Computed values

CdAl2O4 (space group Fd-3m), using the ZnAl2O4 cell parameters by PBEsol+D3(BJ) -> calculated minimum direct energy gap 3.261 eV
Mg6ZnS7 (space group R-3m), under biaxial strain of -2.25% in the (0001) plane by DFT-PBE -> CBM effective mass 0.42 m0
ZnIn5 (space group R32), +1% biaxial strain in the (0001) plane by DFT-PBEsol -> calculated E_g 0.00 eV
ScMoMnCo (space group P4mm) by PET-OMat-S (machine-learned potential) -> bulk modulus B_0 138 GPa